| Crystal | Symmetry | Theory | Result |
|---|---|---|---|
| Tm2AlSi2 | Immm | r2SCAN | superconducting gap parameter Δ without local 4f moments 0.14 meV; pairing gap spread in the absence of 4f magnetic moments 56 %; superconducting penetration depth λL (4f moments omitted) 55 nm; superconducting coherence length without 4f magnetic moments 540 nm; renormalized Sommerfeld coefficient γ0(1 + λep) 8.8 mJ/(K² mol of formula units); Fermi-level density of states g(EF) summed over spin 0.51 per eV per atom |
| TbCoSi2 | Cmcm | r2SCAN | superconducting gap parameter Δ without local 4f moments 0.17 meV; pairing gap spread in the absence of 4f magnetic moments 54 %; superconducting penetration depth λL (4f moments omitted) 51 nm; superconducting coherence length without 4f magnetic moments 470 nm; renormalized Sommerfeld coefficient γ0(1 + λep) 5.9 mJ/(K² mol of formula units); Fermi-level density of states g(EF) summed over spin 0.42 per eV per atom |
| NdPdGe2 | Cmcm | r2SCAN | superconducting gap parameter Δ without local 4f moments 0.18 meV; pairing gap spread in the absence of 4f magnetic moments 38 %; superconducting penetration depth λL (4f moments omitted) 53 nm; superconducting coherence length without 4f magnetic moments 550 nm; renormalized Sommerfeld coefficient γ0(1 + λep) 4.7 mJ/(K² mol of formula units); Fermi-level density of states g(EF) summed over spin 0.32 per eV per atom |
| Sm3Rh2 | R-3 | r2SCAN | superconducting gap parameter Δ without local 4f moments 0.12 meV; superconducting penetration depth λL (4f moments omitted) 130 nm; superconducting coherence length without 4f magnetic moments 280 nm; renormalized Sommerfeld coefficient γ0(1 + λep) 10 mJ/(K² mol of formula units); Fermi-level density of states g(EF) summed over spin 0.57 per eV per atom; plasma energy ħω_p 1.9 eV |
| PrAuAl | Pnma | r2SCAN | superconducting gap parameter Δ without local 4f moments 0.46 meV; pairing gap spread in the absence of 4f magnetic moments 23 %; superconducting penetration depth λL (4f moments omitted) 82 nm; superconducting coherence length without 4f magnetic moments 89 nm; renormalized Sommerfeld coefficient γ0(1 + λep) 9.4 mJ/(K² mol of formula units); Fermi-level density of states g(EF) summed over spin 0.78 per eV per atom |
| Tm2Cu2In | P4/mbm | r2SCAN | superconducting gap parameter Δ without local 4f moments 0.20 meV; pairing gap spread in the absence of 4f magnetic moments 48 %; superconducting penetration depth λL (4f moments omitted) 59 nm; superconducting coherence length without 4f magnetic moments 270 nm; renormalized Sommerfeld coefficient γ0(1 + λep) 15 mJ/(K² mol of formula units); Fermi-level density of states g(EF) summed over spin 0.82 per eV per atom |
| Ho2Ni2Pb | Cmmm | r2SCAN | superconducting gap parameter Δ without local 4f moments 0.029 meV; superconducting penetration depth λL (4f moments omitted) 50 nm; superconducting coherence length without 4f magnetic moments 2900 nm; renormalized Sommerfeld coefficient γ0(1 + λep) 9.4 mJ/(K² mol of formula units); Fermi-level density of states g(EF) summed over spin 0.57 per eV per atom; plasma energy ħω_p 4.7 eV |
| NdNiP | P63/mmc | r2SCAN | superconducting gap parameter Δ without local 4f moments 0.061 meV; superconducting penetration depth λL (4f moments omitted) 75 nm; superconducting coherence length without 4f magnetic moments 760 nm; renormalized Sommerfeld coefficient γ0(1 + λep) 6.9 mJ/(K² mol of formula units); Fermi-level density of states g(EF) summed over spin 0.69 per eV per atom; plasma energy ħω_p 3.1 eV |
| ErGa6 | P4/nbm | r2SCAN | superconducting gap parameter Δ without local 4f moments 0.17 meV; pairing gap spread in the absence of 4f magnetic moments 150 %; superconducting penetration depth λL (4f moments omitted) 52 nm; superconducting coherence length without 4f magnetic moments 780 nm; renormalized Sommerfeld coefficient γ0(1 + λep) 4.1 mJ/(K² mol of formula units); Fermi-level density of states g(EF) summed over spin 0.16 per eV per atom |